When a C atom (in C6O6W; bonded to O and W; C-O 1.15 Å, C-W 2.05 Å; one of 4 alike) of reacted W(CO)6 (turned into C6H2NO6W (with NH2 from the slab, on Hf)) on HfO₂(001) (monoclinic, aminated, 3.8 bridging NH₂ + 3.8 bridging OH per nm²) (areal coverage of 0.95 per square nanometer) is calculated with HSE06 ΔSCF on r²SCAN+rVV10 geometries (remark: its lab check passed, but had no case like this; the surface is metastable, as it has a lower form; other products may be lower), the C 1s BE (vs. E_vac of the adsorbate-free surface, one-point calibration to experiment) is 291.68 eV.
We ran PBEsol ΔSCF on r²SCAN+rVV10 geometries on a C atom (bonded to 3 H and Hf) of intact adsorbed Hf(MeCp)2Me(OMe) on amorphous SiO2 with 4.1 F per nm² (coverage 0.69 per nm²) (remark: its lab check passed, but had no case like this; one small patch, and a learned potential made the glass; the surface is metastable, as it has a lower form; partly dissociated, with a bond stretched by over 18%) and found that its C 1s BE (vs. E_vac of the adsorbate-free surface, one-point calibration to experiment) is 288.61 eV.